ScTlS2O8 (P-3m1) was studied in HSE06, where its calculated band gap equals 6.23 eV.
Sr2HfPtO6 (C2/m) was studied in HSE06, where its volume equals 12.8 Å³/atom.
Within r2SCAN, Pt3Cu2 (R-3m) is found to have a lattice constant a of 2.721 Å, a lattice constant c of 32.67 Å, a density of 16.94 g/cm³ and a mean distance to the nearest neighbour of 2.630 Å.
Within r2SCAN, Sc₆Mn₃AlGa₂C₃ (C2/m) (-1.6% [100] uniaxial strain) is found to have a lattice constant a of 9.616 Å, a lattice constant b of 6.455 Å, a lattice constant c of 7.403 Å, a density of 4.682 g/cm³, a mean distance to the nearest neighbour of 2.218 Å and a shortest distance from C to its first shell of neighbours of 1.834 Å.
YTiPt6 (P4/mmm) (+2.25% shear strain between [110] and [001]) was studied in MACE-MPA-0 (machine-learned potential), where its energy relative to the unstrained cell equals 2.651 meV/atom and its shear stress equals 2.279 GPa.
Within SG4, Pt₃B₂ (Imma) is found to have a density of states within about 0.2 eV of the Fermi level of 0.379 states/eV per atom.
VMnAl2 (P4/mmm) was studied in PBEsol (remark: doubtful), where its mean Fermi velocity equals 2.846 10⁵ m/s.
MoSiGe (P3212) (+1.5% biaxial strain in the (11-20) plane, other dimensions held) was studied in r2SCAN, where its energy relative to the unstrained cell equals 9.532 meV/atom and its mean in-plane stress, positive in tension equals 7.051 GPa.
Within r2SCANh, Ba2Bi2O5 (P21/c) (-0.75% uniaxial strain along [010]) is found to have a calculated band gap of 2.94 eV.
U₃Si (triuranium silicide) (I4/mmm) (initialized in the C2/m phase) was studied in r2SCAN, where its calculated band gap equals 0.00 eV. In the lab, U3Si (phase not stated) shows a band gap of 0 eV (metallic, no gap).
Within HSE06, Ta₃W₂CN₄ (P3m1) (with the lattice vectors of Ta₃Zr₂CN₄) is found to have a density of states within about 0.2 eV of the Fermi level of 0.165 states/eV per atom.
Within MACE-MPA-0 (machine-learned potential), YSc4Ru5 (P4/mmm) is found to have a bulk modulus of 131 GPa.
Within rev-vdW-DF2, V5Ru3 (P4/mmm) is found to have a density of states within about 0.2 eV of the Fermi level of 1.098 states/eV per atom.
Within r2SCAN, AuPt₅ (C2/m) (at a pressure of 16 GPa) is found to have a bulk modulus of 334 GPa.
Within HSE06, YRu₂Cd₃ (P6/mmm) is found to have a formation energy of 0.14 eV/atom.
TaMoRu₂Ni₂Si₆ (Cm) was studied in LAK, where its calculated band gap equals 0.00 eV.
Within PBEsol, BaAs₂O₆ (C2/c) is found to have a calculated band gap of 2.89 eV.
InGaSb₂ (P4/mmm) (+3% [110] uniaxial strain, lateral dimensions fixed) was studied in LDA, where its density of states within about 0.2 eV of the Fermi level equals 0.619 states/eV per atom, its mean Fermi velocity equals 8.325 10⁵ m/s, its energy relative to the unstrained cell equals 8.335 meV/atom and its uniaxial stress, positive in tension equals 3.158 GPa.
TiFe₂In (P4/mmm) (90-degree spiral spin configuration) was studied in r2SCAN, where its magnetic moment equals 0.00 μB/atom.
Within PBEsol, Mg₃HgS₄ (P4̄3m) is found to have a shear modulus (Hill average) of 17.24 GPa, a Young's modulus (Hill average) of 47.09 GPa, an elastic constant C11 of 70.91 GPa, an elastic constant C12 of 52.16 GPa and an elastic constant C44 of 25.91 GPa.
Within PBEsol+SOC, Ba₂RuZnO₆ (Fm3̄m) (remark: not the ground state) is found to have a calculated band gap of 0.00 eV.
Within SevenNet-0 (machine-learned potential), VMn₃Se₆ (R3̄) is found to have a volume of 20.8 Å³/atom.
Within PBEsol, Ba2LaIrO6 (C2/m) is found to have a formation energy of -2.41 eV/atom.
TiMo₃S₄Se₄ (P3m1) was studied in optB88-vdW, where its density of states within about 0.4 eV of the Fermi level equals 0.152 states/eV per atom.
Within PBEsol, La₄ScSbSe₂ (P2/m) is found to have a lowest optical phonon at the zone centre (negative if imaginary) of -107.3 cm⁻¹.
Ga2TeSe (Ima2) (+1.5% biaxial strain in the (001) plane) was studied in HSE06, where its volume equals 26.4 Å³/atom.
BaCaMnO4 (I4mm) (+1.5% uniaxial strain along [001]) was studied in r2SCAN (remark: doubtful), where its hole mass (harmonic mean over directions) equals 1.358 m_e.
Within r2SCAN+D3(BJ), AlSbSe₂Te (P3m1) is found to have a density of 5.647 g/cm³, a mean distance to the nearest neighbour of 2.721 Å, a lattice constant a of 3.886 Å, a lattice constant c of 9.767 Å and a mean distance from the Al site to its 6 nearest neighbours of 2.633 Å.
Ta2NbS6 (P-31m) was studied in MS0, where its density of states within about 0.2 eV of the Fermi level equals 0.488 states/eV per atom.
Li₃AgSc₄Se₈ (P3̄m1) was studied in PBEsol, where its bulk modulus equals 56 GPa.
Within r2SCAN, Sc₃Ag₃MnSe₈ (R3̄m) is found to have a density of states within about 0.4 eV of the Fermi level of 0.236 states/eV per atom, a spin polarisation near the Fermi level of 30.83 % and a largest spin moment on one atom of 3.586 μB.
C₁₂H₁₄Cl₄N₄O₂Pt (P1̄) was studied in LDA, where its electron effective mass equals 2.74 m_e.